ZrTaGe2 (Pmm2), under 2.5 GPa pressure / GGA-PBEsol / volume: 17.4 A^3/atom
Cs$_{2}$Fe$_{3}$HfF$_{12}$ (C2/m) / PBE+U / volume: 18.2 A^3/atom
scandium tantalate (Pnc2) / MACE-MPA-0 (machine-learned potential) / volume: 12.0 A^3/atom
AlB$_{7}$P$_{8}$ (Pmm2) / GFN1-xTB (tight binding) / volume: 16.8 A^3/atom